Computed values

| Compound | Space group | Method | Result |
|---|---|---|---|
| Rb<sub>2</sub>CaBe<sub>2</sub>S<sub>4</sub> | C2/m | r2SCAN | distance to the next valence band 0.25 eV |
| Zr<sub>3</sub>TiCo<sub>8</sub> | R3m | r2SCAN | field gradient Vzz (Ti) -0.45 ×10²¹ V/m²; field gradient's asymmetry (Ti) 0.00; quadrupole coupling size (Ti) 2.70 MHz; highest NQR line (Ti) 0.579 MHz |
| MgV<sub>4</sub>Ir<sub>5</sub> | P4/mmm | r2SCAN | states at the Fermi level per eV per atom of its element (V 3d) 1.06; states at the Fermi level per eV per atom of its element (Ir 5d) 0.37 |
| TiNi<sub>2</sub>Pt<sub>9</sub> | P4/mmm | r2SCAN | mean Bader basin volume (Ti) 8.6 Å³; mean Bader basin volume (Ni) 10.1 Å³; mean Bader basin volume (Pt) 16.2 Å³ |
| Li2CoCrO4 | P2/m | r²SCAN+U | electron density of states mass 2.0 m_e; effective density of conduction states at 300 K 7e+19 per cm³; distance to the next conduction band of its spin 0.18 eV; hole mass 5.9 m_e; hole density of states mass 17 m_e; effective density of valence states at 300 K 1.8e+21 per cm³ |
| Pb3V2O8 | R-3m | HSE06 | calculated band gap 4.31 eV |
| CdBi2 | I4/mmm | r²SCAN+rVV10 | formation energy 0.17 eV per atom |
| FeNiSi | Pnma | r2SCAN | states at the Fermi level per eV per atom of its element (Fe 3d) 0.49; states at the Fermi level per eV per atom of its element (Ni 3d) 0.29; states at the Fermi level per eV per atom of its element (Si 3p) 0.13 |
| SrSnF<sub>4</sub> | P4/mmm | r2SCAN | field gradient Vzz (F) 1.70 ×10²¹ V/m²; field gradient's asymmetry (F) 0.88 |
| HfZr<sub>3</sub>Sn<sub>2</sub> | P-4m2 | r2SCAN | formation energy -0.49 eV per atom |
| Ti2MnIr2CuGa2 | P-4m2 | r2SCAN | volume 14.1 Å³ per atom |
| MgFeGe | Pnma | r2SCAN | states at the Fermi level 0.29 per eV per atom |